Calculated properties

Compound & Symmetry & Functional & Remark & Highest Γ-point phonon frequency [cm-1] \\
\hline
Eu$_{3}$ScPt$_{4}$ & P4/mmm & DFT (PBEsol) & without LO-TO splitting & 229 \\
Ta2W3Ti2 & R-3m & PET-OMat-S (machine-learned potential) & without LO-TO splitting & 227 \\
FeNi2Te4 & C2/m & PET-OMat-S (machine-learned potential) & without LO-TO splitting & 197 \\
Cu$_{4}$Al$_{3}$Sn$_{3}$ & P3m1 & MACE-MPA-0 (machine-learned potential) & without LO-TO splitting & 242 \\
SrCd2Bi2 & P-3m1 & MACE-MPA-0 (machine-learned potential) & without LO-TO splitting & 101 \\
Zr$_{2}$IrNi$_{3}$Si$_{4}$ & P$\bar{4}$m2 & PET-OMat-S (machine-learned potential) & without LO-TO splitting & 468 \\
Co$_{3}$Pt & I4/mmm & MACE-MPA-0 (machine-learned potential) & without LO-TO splitting & 224 \\
Y3Ni2ZnAl3 & P-62m & SevenNet-0 (machine-learned potential) & without LO-TO splitting & 255 \\